Simulation summary

When the Ag-Zn-Al compound Ag2Zn5Al (Pbam) is calculated with r2SCAN, the V/N is 15.2 Å^3/atom.
When titanium iron telluride (Ti3FeTe6) (R-3) is calculated with HSE06, the V/N is 23.3 Å^3/atom.
When Pt2S3Se3Ta (Cm) ((100) biaxial strain, ε = +3.6%) is calculated with r²SCAN+D3(BJ), the V/N is 21.2 Å^3/atom.
When Pb2S3 (P21/c) (at 1 GPa) is calculated with r2SCAN, the V/N is 25.4 Å^3/atom.
We ran r²SCAN+SOC on the Sc-Al-Sn compound Sc6AlSn (P4/mmm) and found that its V/N is 22.3 Å^3/atom.
We ran MS0 on hafnium tantalum bismuth arsenide (Hf3TaBi2As2) (P3m1) and found that its V/N is 21.4 Å^3/atom.
When the Sr-Y-Mg-Ir compound SrYMg4Ir2 (Amm2) is calculated with PBEsol, the V/N is 22.0 Å^3/atom.
When the Mn-Fe-Pt-Pd compound MnFePtPd (Imm2) is calculated with PBEsol, the V/N is 13.5 Å^3/atom.
When As3Ga8N4Sb (P3m1) is calculated with PET-OMAD-S (machine-learned potential), the V/N is 17.1 Å^3/atom.
We ran SevenNet-l3i5 (machine-learned potential) on yttrium manganese nickel arsenide (Y2MnNi4As3) (P-4m2) and found that its V/N is 15.8 Å^3/atom.
We ran r2SCAN on scandium yttrium gallium nitride (Sc3Y2Ga2N7) (R3m) ((0001) biaxial strain, ε = -2.4%) and found that its V/N is 11.3 Å^3/atom.
We ran PBEsol on the Sr-Ag-Al compound SrAg3Al2 (P6/mmm) and found that its V/N is 20.1 Å^3/atom.
When the Hf-Mn-Ga compound Hf2Mn3Ga (R-3m) is calculated with r2SCAN, the V/N is 14.3 Å^3/atom.
We ran CHGNet 0.3.0 (machine-learned potential) on LiAs3O8 (C2/m) and found that its V/N is 12.3 Å^3/atom.
We ran PET-MAD-S 1.6+D3(BJ) (machine-learned potential) on Ga5InP2Sb4 (P3m1) ((0001) biaxial strain, ε = -0.75%) and found that its V/N is 26.1 Å^3/atom.
We ran r2SCAN on Hg4ZnSeTe4 (R3m) (+0.5% uniaxial strain along [0001]) and found that its V/N is 33.0 Å^3/atom.